Simulation summary

According to RPBE//rev-vdW-DF2, the surface reaction Ta(NH3)Br(a) → Ta(NH3)(a) + Br(a) on the N termination of ε-TaN(10-11) (remark: this method puts whole depositions too far uphill) has a ΔE of reaction with adsorbates at infinite separation of 0.19 eV.
At the optB88-vdW//rev-vdW-DF2 level, the reaction Al(EtCp)I* → Al(EtCp)* + I* on Al/Ir-terminated IrAl(110) (remark: this method puts whole depositions too far uphill) shows a ΔE of reaction with adsorbates at infinite separation of -0.26 eV.